DFT results

wurtzite AlN [P63mc], Hf on Al's site next to Ti on Al's site, charge -1, spin 3/2, about C1 symmetry, nucleus: N with 4 Al at 1.87 to 1.92 Å, 3.53 Å from the atom with the most spin; r2SCAN on HSE06 geometries (remark: the ground state is unsure; in a test radical the isotropic part was over 25% off the all-electron value); ¹⁴N isotropic hyperfine coupling constant: 5.62 MHz; ¹⁴N anisotropic hyperfine constant b (A∥ = a + 2b): 0.52 MHz
O at a Σ = 19 (116)[1-10] symmetric tilt GB in body-centred cubic W, area per solute atom of 0.62 nm²; DFT (PBEsol) (remark: only its sign in r2SCAN was checked against measurements); ΔW_sep per solute atom (Rice-Wang), as-cleaved solute site, negative for embrittlement: -1.46 eV
4H-SiC [P63mc], Ir_i defect, 4H polytype, charge 0, spin 1/2, about C1 symmetry, nucleus: C with 4 Si at 1.82 to 1.90 Å, 2.84 Å from the atom with the most spin; hybrid DFT (HSE06); ¹³C hyperfine A-tensor eigenvalue closest to zero: 15.8 MHz; A(¹³C) principal value (second largest in magnitude): 16.1 MHz; largest-magnitude principal value of the ¹³C hyperfine tensor: 24.8 MHz; core contribution to A_iso(¹³C): -2.53 MHz
an extra Ge atom in hydrogenated amorphous carbon (a-C:H) with 36% H, mean over cells' lowest sites; PBEsol on r2SCAN geometries (remark: not checked against measurements; the glass is a bond-switching model; charge or spin leaves the guest in some cells; inside a band); (+1/0) CTL above the VBM: -0.38 eV
alpha-cristobalite SiO2 (101) surface carrying 4.9 × 10¹⁴ single silanols/cm², band of the bend of OH bonded to Al and Si (one mode per cell) at the reacting site after the step O-SiMe3* + AlMe2(OiPr) → O-AlMe(OiPr)* + SiMe4 (earlier: SiMe3(NMe2) binds at O-H and loses NMe2 as HNMe2), simulation cell of 1.6 nm²; rev-vdW-DF2 (remark: not checked against measurements; the product may have lower forms); IR intensity per cell from the dynamic dipole normal to the surface: 91 km/mol
baddeleyite (ZrO2), nearest-neighbor Si_Zr–Ge_Zr pair, in the q = -2 charge state; DFT (r2SCAN); q_Bader(Zr) for one atom 4.5 Å from the defect center: 2.65 e; q_Bader(Zr) for one atom 4.7 Å from the defect center: 2.65 e
Zr_Ru in a-Ru80P20, site-averaged; DFT (r2SCAN) (remark: not checked against measurements; a learned potential made the glass; other atoms move most in some hops; some hops end in hardly any well; only 2 sites gave a value; sites were chosen for an easy hop of the host's atom); vacancy exchange barrier with a neighboring Ru vacancy: 0.51 eV
NiAl [Pm-3m], vacancy-mediated migration of Bi, initial configuration Bi on Ni site plus V(Ni), ground-state pair has Bi shifted to the Al site; RPBE on r2SCAN geometries (remark: the same calculation in r2SCAN missed its lab check; may not be converged with the cell's size; an upper bound); diffusion activation energy at constant vacancy concentration: 1.60 eV
bare bixbyite In2O3(111), recoil ejection of In from the surface, 1.78 nm² slab at 0 K, In launched along the outward normal from 0.87 Å below the top atom, 5 bonds to substrate O; HSE06 on r2SCAN geometries (remark: not checked against measurements); neutral In removal energy at frozen geometry: 11.83 eV
rutile TiO2 [P42/mnm], Cr_Ti defect, charge +1, spin 1/2, about C1 symmetry, nucleus: Cr with 6 O at 1.62 to 2.25 Å, part of the defect and with the most spin; r2SCAN on HSE06 geometries (remark: not checked against measurements); nuclear quadrupole coupling e²qQ/h of ⁵³Cr: -37.2 MHz
amorphous In-Ga-Zn-O (In:Ga:Zn = 1:2:1), O atom (bonded to 2 In and 1 Zn; 2.57 Å from the defect) at interstitial H (charge -1; as a hydroxyl; nearest metals Zn at 2.3 Å, Ga at 2.6 Å, In at 2.7 Å, In at 2.7 Å and In at 2.8 Å); DFT (r2SCAN) (remark: such values missed their lab check; a learned potential made the glass; metals trap two of the electrons, and in HSE06 such forms are almost never as stable as charge +1; includes a lasting rearrangement of the glass); C_Q(¹⁷O): 5.09 MHz; electric field gradient asymmetry parameter: 0.43
N vacancy close to the GaN(1-100)/Si3N4 interface, at a depth of 1.3 Å in amorphous Si3N4 from interface 2, 3-fold coordinated by Si; hybrid DFT (HSE06) (remark: one site in one model; the defect moves or rebonds away from this site; not converged with the cell's size; this method missed its lab check); defect effective U parameter centered on charge state +2: -0.10 eV; defect effective U parameter centered on charge state +1: 2.22 eV
HfO2 [Pca21], N on O's site next to Sc on Hf's site, charge +1, at a 3-fold site of O, C1 symmetry, local vibrational mode: the only one, mainly a stretch of O-N; DFT (r2SCAN) (remark: its lab check passed, but had no case like this); harmonic wavenumber shift Δν for ¹⁵N-for-¹⁴N substitution at the defect's nitrogen atom: -16.9 cm^-1; ¹⁶O → ¹⁸O isotope shift of the harmonic frequency for an O atom 1.41 Å from the defect N atom: -23.8 cm^-1
interstitial O near the interface of amorphous Al2O3 on amorphous SiO2, 0.7 Å into the amorphous SiO2 from interface 2, bonded to 1 Al + 1 Si at charge +1, bonded to 1 Al + 1 Si at charge -2; hybrid DFT (HSE06) (remark: one site in one model; the defect moves or rebonds away from this site; this method missed its lab check); thermodynamic charge-state transition energy (+1/0) measured from the valence band top of amorphous Al2O3: 0.30 eV; trap depth below the conduction band of amorphous Al2O3, +1/0 transition: 5.13 eV; thermodynamic charge-state transition energy (+1/0) measured from the valence band top of amorphous SiO2: 0.79 eV; trap depth below the conduction band of amorphous SiO2, +1/0 transition: 6.68 eV
a parallel bilayer of H-WTe2 on GaS in AbbA BcB stacking, sites lettered from the bottom, anions in capitals, strained to a common lattice; optB86b-vdW (remark: not checked against measurements); computed band gap E_g: 1.00 eV
amorphous In-Ga-Zn-O (In:Ga:Zn = 2:3:1), In atom (neighbours O at 2.03, 2.11, 2.11 and 2.12 Å; nearest metal Zn at 2.85 Å; 2.0 Å from the defect) at an O vacancy (charge +2; the missing O was bonded to 2 In, 1 Ga and 1 Zn; nearest metals In at 2.0 Å, Zn at 2.0 Å, In at 2.4 Å, Ga at 2.6 Å and Ga at 3.6 Å); HSE06 on r2SCAN geometries (remark: such values missed their lab check, which had only other elements; a learned potential made the glass); ¹¹⁵In C_Q: -317 MHz; electric field gradient asymmetry parameter: 0.61